DFT results

Compound & Symmetry & System & Method & Remark & Total magnetic moment per atom [Bohr magnetons per atom] \\
\hline
V$_2$MnPd$_8$ & - & (100) thin film, about 13 Å thick, orientation given in the ordered crystal's axes, with nickel in place of the outermost palladium & DFT-r2SCAN & doubtful & 0.77 \\
Y$_2$CoAl(110) surface & No. 123 & film thickness 9.6 Å & DFT-r2SCAN & - & 0.13 \\
TiPd$_3$Zn$_2$(101) surface & No. 123 & film thickness 11.0 Å & DFT-HSE06 & - & 0.19 \\
FeRh$_2$Pt(100) surface & No. 119 & film thickness 5.7 Å & DFT-PBEsol & - & 1.02 \\